Computed values

Q: What does r²SCAN give for cadmium indium selenide (CdIn2Se4) (P-42m) (on the lattice of MgIn2Se4)?
A: The polycrystalline shear modulus in the Voigt-Reuss-Hill approximation is 17.33 GPa, the VRH Young's modulus is 45.12 GPa, the C11 is 53.31 GPa, the C12 is 36.84 GPa and the C13 is 29.05 GPa.

Task: estimate the PET-OMat-S (machine-learned potential) result for Ga2InBP4 (R3m).
Answer: polycrystalline shear modulus in the Voigt-Reuss-Hill approximation 43.73 GPa, VRH Young's modulus 110.6 GPa, C11 128.6 GPa, C12 46.79 GPa, C13 43.82 GPa and C33 187.2 GPa

Q: What does PET-OMat-S (machine-learned potential) give for Mg2NbN3 (C2/c) (on the lattice of Mg2SbN3)?
A: The polycrystalline shear modulus in the Voigt-Reuss-Hill approximation is 63.02 GPa, the VRH Young's modulus is 160.8 GPa, the Poisson's ratio νH in the Hill approximation is 0.276, the vL (polycrystal) is 7.241 km s⁻¹, the S-wave velocity of the polycrystalline material is 4.028 km s⁻¹ and the θD from the mean sound velocity is 566.9 K.

Q: What does PET-OMAD-S (machine-learned potential) give for BiPbIn (Cm)?
A: The polycrystalline shear modulus in the Voigt-Reuss-Hill approximation is 16.40 GPa, the VRH Young's modulus is 43.66 GPa, the Poisson's ratio νH in the Hill approximation is 0.331, the vL (polycrystal) is 2.570 km s⁻¹, the S-wave velocity of the polycrystalline material is 1.291 km s⁻¹ and the θD from the mean sound velocity is 138.9 K.